compound  space group  functional  ħω_p [eV]  root-mean-square Fermi velocity [×10⁵ m/s]  ρ$_{0λ}$ product [×10⁻¹⁶ Ω m²]  minimum plasma frequency [eV]  largest intraband plasma frequency [eV]  ρλ product along the best axis [×10⁻¹⁶ Ω m²]
Ba2InZrO6  P4/mmm  r2SCAN meta-GGA  1.88  2.06  30.4  1.83  1.96  28.6
monoclinic La$_{2}$ScHfAs$_{4}$  P2/m  r2SCAN meta-GGA  3.68  7.23  26.4  3.58  3.74  25.7
hexagonal MgAgIn  P$\bar{6}$2m  r2SCAN meta-GGA  6.39  10.4  13.1  5.75  7.51  9.87
tetragonal CaNi$_{4}$P$_{3}$  P4/mmm  r2SCAN meta-GGA  4.59  4.25  10.3  3.90  4.89  9.06
WPt9Al2  P4/mmm  r2SCAN meta-GGA  2.65  2.84  21.8  1.86  2.97  17.1
monoclinic Pd$_{3}$Bi$_{2}$Sb$_{2}$  C2/m  r2SCAN meta-GGA  4.83  7.27  16.0  4.33  5.23  13.7
tetragonal YTa$_{2}$Fe$_{3}$  P4/mmm  r2SCAN meta-GGA  3.34  4.07  19.1  2.57  3.66  16.1
Co3Ni4Ir  C2/m  r2SCAN meta-GGA  5.52  3.69  7.14  4.36  6.59  5.06
trigonal Ni$_{2}$RuRh$_{2}$  P$\bar{3}$m1  r2SCAN meta-GGA  5.93  3.47  5.41  3.90  6.72  4.20
monoclinic Mg$_{4}$Rh$_{2}$Bi$_{5}$  P2/m  r2SCAN meta-GGA  5.50  8.40  14.9  3.31  7.86  8.54
rhombohedral NaMn$_{3}$(CO$_{3}$)$_{4}$  R32  r2SCAN+U  0.96  1.19  68.7  0.84  1.02  62.0
tetragonal ZrMnPd$_{6}$  P4/mmm  r2SCAN meta-GGA  3.85  3.71  14.6  2.75  4.30  12.7
orthorhombic Mn$_{2}$Ni$_{5}$Al  Fmmm  r2SCAN meta-GGA  2.55  1.88  18.1  2.12  2.85  15.1
orthorhombic SrPtSi$_{2}$  Cmcm  r2SCAN meta-GGA  4.80  6.76  15.2  2.75  6.05  9.39
orthorhombic Ti$_{3}$Co  Pnma  r2SCAN meta-GGA  2.01  1.54  20.1  1.82  2.22  16.7
orthorhombic CaIn$_{4}$Ga$_{2}$  Cmmm  r2SCAN meta-GGA  5.81  8.35  13.2  5.58  6.10  12.1